DFT results

compound & case & method & remark & distance of closest approach (at 1 eV) [Å] & distance of closest approach (at 3 eV) [Å] & distance of closest approach (at 10 eV) [Å] & distance of closest approach (at 30 eV) [Å] & distance of closest approach (at 100 eV) [Å] & distance of closest approach (at 300 eV) [Å] \\
\hline
isolated neutral P–Ca atom pair & collision: head-on, energy: CM frame, electronic state: lowest found & scalar-relativistic LDA & not checked against measurements & 1.794 & 1.680 & 1.457 & 1.206 & 0.945 & 0.681 \\